DFT results

Mg(NH3)(H5BN)2 (P21/c, no. 14)
functional: DFT-HSE06
computed monolayer band gap: 5.38 eV

CuGa2(SeO3)4 (P21/c, no. 14)
functional: DFT-HSE06
computed monolayer band gap: 4.22 eV

BaCuScTe2Se (Cmcm), Cu vacancy
functional: r²SCAN+rVV10 with HSE06 band edges
charge-state transition level (0/1-) referenced to the VBM: 0.01 eV
charge-state transition level (0/1-) under the CBM: 1.00 eV

chalcopyrite BeSnAs2, substitutional Li impurity at the Be site
functional: r²SCAN with HSE06 band edges
charge-state transition level (0/1-) referenced to the VBM: 0.03 eV
charge-state transition level (0/1-) under the CBM: 1.31 eV

Gd2HfO5 (Cmcm, no. 63), (001) facet, terminated by Gd over O, from the bulk band edges
functional: DFT-r2SCAN
electron affinity χ: -0.19 eV

molybdenite (MoS2) (P63/mmc, no. 194), missing S atom
functional: DD-RSH-CAM
full width at half maximum of the emission band at 300 K for hole capture at charge -1: 0.18 eV

PtxIr1−xS2 (x = 0.952) (P-3m1, no. 164), random alloy
functional: r²SCAN+rVV10
average Pt–S nearest-neighbor distance: 2.39 Å
average Ir–S nearest-neighbor distance: 2.37 Å

BiHgO2Cl (P21/m, no. 11)
functional: r²SCAN+rVV10
E_exfol: 42.0 meV/Å²
E_exf per atom: 134 meV atom⁻¹
rigid-layer exfoliation energy: 55.9 meV/Å²
monolayer ionization energy: 6.74 eV

Ca3Pd2Ag (P4/mmm, no. 123), (001) facet, terminated by Ca over Pd, Ca and Pd and, on the other side, terminated by Ag over Ca
functional: DFT-r2SCAN
surface energy averaged over both terminations: 0.86 J/m^2
average tensile surface stress (τ_11 + τ_22)/2: 0.5 N/m

Mg3HgSe4 (Pmn21, no. 31), Mg self-interstitial, growth conditions most conducive to defect formation
functional: r²SCAN+rVV10 with HSE06 band edges
remark: further charges may be stable
formation energy ΔE_f with the Fermi level at the center of the bandgap: 1.62 eV

Ca8Al3 (P-1, no. 2), (010) facet, terminated by a half layer of Ca2Al over Ca
functional: DFT-r2SCAN
Al surface-atom displacement along the outward normal, referenced to the slab center: -0.30 Å

Zr(C2O4)(OH)2 (C2/c, no. 15), (10-1) facet, terminated by O over H
functional: DFT-r2SCAN
O surface-atom displacement along the outward normal, referenced to the slab center: 0.41 Å

SnSO4 (P-1, no. 2), (001) facet, terminated by a half layer of O over S, from the bulk band edges
functional: r²SCAN+rVV10
electron affinity χ: 2.86 eV

SrLa2O4 (Fd-3m, no. 227), substitutional Zr impurity at the La site, growth conditions most conducive to defect formation
functional: r²SCAN with HSE06 band edges
remark: further charges may be stable
formation energy at the VBM for charge state +1: -3.83 eV

ZrVSi (P4/nmm), (101) surface, ending in half a plane of Si over V
functional: DFT-r2SCAN
E_surf: 2.64 J/m^2

CaRu4Sn6 (I-42m, no. 121), neutral missing Ca atom, calcium chemical potential at its upper limit
functional: DFT-r2SCAN
E_f (unrelaxed): 3.65 eV
net moment change: 0.0 μ_B

CaCuP2O7 (P21/c, no. 14), (100) facet, terminated by Ca over O, from the bulk band edges
functional: DFT-HSE06
electron affinity χ: 2.39 eV

Cu2CoSn3S8 (R-3m, no. 166), (01-12) facet, terminated by S over Sn2S2 and, on the other side, terminated by Cu over CoSnS4
functional: DFT-r2SCAN
surface energy averaged over both terminations: 0.50 J/m^2
average tensile surface stress (τ_11 + τ_22)/2: 1.4 N/m

BaAgSF (P4/nmm, no. 129), substitutional N impurity at the S site
functional: r²SCAN with HSE06 band edges
E_ZPL (hole capture, initial charge -1): 1.39 eV
relaxation energy for hole capture in charge state -1: 0.79 eV
⟨ħω⟩ (h⁺ capture, initial q = -1): 14 meV
lower limit on the Huang–Rhys factor for hole capture by a center of charge -1: 55.1
classical hole capture barrier from the configuration coordinate diagram (initial charge -1): 0.11 eV
emission peak energy for radiative hole capture in charge state -1: 0.59 eV

AgCuCdSnSe4 (I-4, no. 82), substitutional Fe impurity at the Sn site, growth conditions most conducive to defect formation
functional: r²SCAN+rVV10 with HSE06 band edges
remark: further charges may be stable
formation energy at the VBM for charge state -1: 1.00 eV
formation energy at the VBM for charge state -2: 2.40 eV

Mn3FeSi4 (R3, no. 146), (10-11) facet, terminated by MnSi over MnSi and Mn
functional: DFT-r2SCAN
vacuum work function: 4.40 eV

C14H16N2O8Zn (P-1, no. 2), (010) facet, terminated by a half layer of H over O and CH, from the bulk band edges
functional: DFT-HSE06
ionization energy: 7.56 eV

LaTi1.5Cr0.5Al20 (Fd-3m), random alloy
functional: DFT-r2SCAN
mean magnitude of m_s(Cr) inside atomic spheres: 1.46 μ_B

Hf3Si (I4/mmm, no. 139), (001) facet, terminated by 2 Hf over HfSi
functional: DFT-r2SCAN
vacuum work function: 4.65 eV